Task: estimate the r²SCAN+rVV10 shifted to the HSE06 gap result for C₁₀H₇Cl₂NO (P1̄).
Answer: refractive index at 589 nm nearly parallel to a* 1.57, principal index of refraction at λ = 589 nm with vibration direction 20° from c 2.02 and refractive index n at 46° from [010] (λ = 589 nm) 2.29

Task: estimate the r²SCAN+rVV10 shifted to the HSE06 gap result for Bi₂Cl₈Te₇ (P1̄).
Answer: principal index of refraction at λ = 589 nm with vibration direction 13° from c 2.75, index of refraction at 19° to the a-axis for a wavelength of 589 nm 3.75 and refractive index n at 31° from [010] (λ = 589 nm) 4.33

Task: estimate the r²SCAN shifted to the HSE06 gap result for CaP₂S₆ (C2/c).
Answer: index of refraction at 25° to the a-axis for a wavelength of 589 nm 2.39, RI at 589 nm (along b) 2.43 and principal index of refraction at λ = 589 nm with vibration direction 11° from c 2.52

Task: estimate the r²SCAN shifted to the HSE06 gap result for AgBiCl₆Li₂ (R3).
Answer: ordinary refractive index at 589 nm 2.01 and index of refraction along c at a wavelength of 589 nm 1.98

Task: estimate the r²SCAN shifted to the HSE06 gap+SOC result for AlBi₃Se₆ (Cmc2₁).
Answer: refractive index n_a at 589 nm 4.63, RI at 589 nm (along b) 4.47 and index of refraction along c at a wavelength of 589 nm 4.28

Q: What does r²SCAN+rVV10 shifted to the HSE06 gap give for Ca₂SSb₂Sr₂ (I4/mmm)?
A: The ordinary refractive index at 589 nm is 3.56 and the index of refraction along c at a wavelength of 589 nm is 3.33.

Q: What does r²SCAN shifted to the HSE06 gap give for Gd5Ru2O12 (C2/m)?
A: The index of refraction along c at a wavelength of 589 nm is 2.25, the n(589 nm) for E ⊥ bc is 2.52 and the RI at 589 nm (along b) is 3.28.

Task: estimate the r²SCAN+rVV10 shifted to the HSE06 gap result for RhH2Cl6 (C2/c).
Answer: refractive index n_a at 589 nm 1.59, refractive index along c* at a wavelength of 589 nm 2.21 and RI at 589 nm (along b) 3.01